DFT results

Q: What does HSE06+rVV10 on r2SCAN+rVV10 geometries give for one Nb atom on free-standing monolayer 1H-WS2 with two neighbouring S vacancies in the upper face (where it lands from above, in a periodic sheet of 79 atoms)?
A: The HOMO energy relative to the vacuum level on the atom's side is -5.14 eV and the lowest unoccupied eigenvalue aligned to the electrostatic vacuum potential on the atom's side is -4.23 eV.

Task: estimate the HSE06+rVV10 on r2SCAN+rVV10 geometries result for Zr single atom + V_Se(top) + V_Se(bottom), nearest pair, in free-standing 1T-HfSe2 monolayer (adsorbed state, 46-atom supercell of the sheet) (remark: the spin state depends on the k-mesh).
Answer: HOMO energy relative to the vacuum level on the atom's side -4.62 eV and lowest unoccupied eigenvalue aligned to the electrostatic vacuum potential on the atom's side -4.31 eV

Q: What does HSE06+rVV10 on r2SCAN+rVV10 geometries give for Nb single atom + V_S(top) + V_S(bottom), nearest pair, in free-standing 1T-PtS2 monolayer (adsorbed state, 46-atom supercell of the sheet)?
A: The HOMO energy relative to the vacuum level on the atom's side is -5.98 eV and the lowest unoccupied eigenvalue aligned to the electrostatic vacuum potential on the atom's side is -4.66 eV.